Calculated properties

When Al(IO3)3 [P63] is calculated with r2SCAN, the non-polar reference's energy above the crystal is 467 meV/atom.
We ran r2SCAN on HgP2 [Pna21] and found that its non-polar reference's energy above the crystal is 144 meV/atom.
When CrO3 [Ama2] is calculated with r2SCAN+rVV10, the non-polar reference's energy above the crystal is 184 meV/atom.
We ran r2SCAN on Bi2O2(SO3) [P1] and found that its non-polar reference's energy above the crystal is 463 meV/atom.
We ran r2SCAN+rVV10 on WMoSe4 [Cmm2] and found that its non-polar reference's energy above the crystal is 787 meV/atom.
When SrAg2SnSe3S [P1] is calculated with r2SCAN+rVV10, the non-polar reference's energy above the crystal is 204 meV/atom.
We ran r2SCAN+rVV10 on wurtzite CdTe and found that its non-polar reference's energy above the crystal is 139 meV/atom.
When 3R-ZrCl2 is calculated with r2SCAN+rVV10, the non-polar reference's energy above the crystal is 144 meV/atom.
When 10H-SiC [P3m1] is calculated with r2SCAN, the non-polar reference's energy above the crystal is 471 meV/atom.
We ran r2SCAN+rVV10 on V2MoO8 [Cmm2] and found that its non-polar reference's energy above the crystal is 116 meV/atom.
We ran r2SCAN on La2O2(O2) [Amm2] and found that its non-polar reference's energy above the crystal is 184 meV/atom.
When BiTaW2O10 [Amm2] is calculated with r2SCAN, the non-polar reference's energy above the crystal is 63.7 meV/atom.
When PdF4 [Fdd2] is calculated with r2SCAN, the non-polar reference's energy above the crystal is 262 meV/atom.